Computed values

When the recoil ejection of GeH from the surface of Si0.5Ge0.5(100)-(2×1), with one H on each dimer atom (kick 25° from the outward normal at a random open azimuth to the group GeH as a whole, which has 2 Ge-Ge and 1 Ge-Si bonds to the surface and whose Ge lies 1.45 Å below the highest atom, 1.22 nm² cell at 0 K, one trajectory after a recoil of 8.49 eV) is calculated with r2SCAN molecular dynamics, the perpendicular kinetic energy E_⊥ of GeH at 12.76 fs is 6.11 eV, the perpendicular kinetic energy E_⊥ of GeH at 25.32 fs is 4.49 eV, the perpendicular kinetic energy E_⊥ of GeH at 42.85 fs is 2.78 eV, the perpendicular kinetic energy E_⊥ of GeH at 62.13 fs is 1.85 eV, the perpendicular kinetic energy E_⊥ of GeH at 87.62 fs is 1.17 eV and the perpendicular kinetic energy E_⊥ of GeH at 119.79 fs is 0.79 eV.